Calculated properties

mBEEF gives S substituting for Se in In2TeSe in R-3m (1 in 7) a density of states within about 0.4 eV of the Fermi level of 0.467 states/eV per atom.
HSE gives Co substituting for Ni in Ca2Ni6GeC in R-3m (1 in 24) a density of states within about 0.4 eV of the Fermi level of 0.317 states/eV per atom.
DFT-LDA predicts that B substituting for C in Nb2AuC in P63/mmc (1 in 8) (remark: doubtful: it includes the strain energy of another functional's geometry) has a substitution energy of 0.53 eV.
HSE gives Tl substituting for K in Rb2KRhF6 in Fm-3m (1 in 4) a computed widest gap near the Fermi level of 4.578 eV and a computed gap between filled and empty levels of 4.578 eV.
r²SCAN+D3(BJ) gives In7FeSe8 in Cm (far pair) (remark: doubtful) an interaction energy of the pair (negative for attraction) of -0.014 eV.
SG4 gives a (010) slab of ordered ZnSe0.5Te0.5 in Cm, #8 (10.4 Å film) an electron affinity of 3.61 eV.
r²SCAN+rVV10 gives Al3Cu2CoZrHf2 in Amm2, #38 a computed band gap of 0.00 eV.
DFT-LDA gives the (010) surface of K2PbSn2Se4 in C2/m (8.3 Å film) an electron affinity of 2.65 eV.